Simulation summary

SrLaN$_4$ (C2, No. 5) | PET-OMAD-S (machine-learned potential) | formation energy: -0.70 eV/atom
V$_4$CoZn (P4/mmm, No. 123) | r2SCAN | density of states within about 0.2 eV of the Fermi level: 1.076 states/eV per atom
TaNi$_5$ (Cmmm, No. 65), (001) plane strained biaxially by -2.25% | r2SCAN | lattice constant a: 3.515 Å | lattice constant b: 10.36 Å | lattice constant c: 3.710 Å | density: 11.65 g/cm³ | mean distance to the nearest neighbour: 2.444 Å | shortest distance from Ta to its first shell of neighbours: 2.476 Å
TaMoSi$_2$C$_4$ (P3m1, No. 156), under 4 GPa | r2SCAN | volume: 11.8 Å³/atom
NbS2 (R-3m), at 1.5 GPa | BEEF-vdW | density of states within about 0.2 eV of the Fermi level: 0.623 states/eV per atom | mean Fermi velocity: 4.189 10⁵ m/s
PdCuAsS (P4/nmm, No. 129) | PBEsol | bulk modulus: 79 GPa
Pd$_{10}$ZnIn (C2/m, No. 12) | LDA | density of states within about 0.4 eV of the Fermi level: 1.058 states/eV per atom
3R-MoSSe (R3m, No. 160), under 6 GPa | r²SCAN+D3(BJ) | change in volume: -8.533 %